With HSE06, we obtain for the (101) surface of V5GaGe2 (I4/mcm) (6.4 Å film) (remark: doubtful: it includes the strain energy of another functional's geometry) a surface energy of 2.2 J/m2.
With HSE03, we obtain for a neutral Se-on-Si antisite in Na2BaSiSe4 (I-42m) (32-atom cell) a computed widest gap near the Fermi level of 1.611 eV and a computed gap between filled and empty levels of 1.611 eV.
With MACE-MPA-0 (machine-learned potential), we obtain for Co<sub>2</sub>Cu<sub>2</sub>Ag<sub>3</sub>Al (P4mm) (remark: doubtful: the cell and its end members may not have kept one structure) an energy of mixing from Co2Cu5Al and Co2Ag5Al in the Pmm2 structure of 47.70 meV/atom.
With r2SCAN, we obtain for Gd substituting for Ti in anti-CdI2-type Ti2O (P-3m1) (1 in 18) a density of states within about 0.4 eV of the Fermi level of 0.406 states/eV per atom, a spin polarisation near the Fermi level of -4.62 %, a net spin moment of the cell of 6.983 μB and a largest spin moment on one atom of 6.960 μB.
With r2SCAN+SOC, we obtain for a neutral Ge vacancy defect (9-fold site) in BaPd<sub>6</sub>Ge<sub>4</sub> (P-6m2) (33 atoms/cell) a density of states within about 0.4 eV of the Fermi level of 0.399 states/eV per atom.
With r2SCAN+SOC, we obtain for the (100) facet of Pd<sub>3</sub>Se<sub>2</sub> (Cmcm) (3.6 Å thick film) a work function of 5.0 eV.
With r2SCAN, we obtain for a neutral O vacancy defect in Sr<sub>2</sub>FeTaO<sub>6</sub> (Fm-3m) (30 atoms/cell) (remark: not the ground state; doubtful: the run may have ended in a false, metastable or unconverged electronic or spin state) a largest spin moment on one atom of 3.859 μB.
With PBEsol, we obtain for the (100) facet of LaAu<sub>3</sub>As<sub>2</sub> (P-1) (8.4 Å thick film) a surface energy of 0.7 J/m2.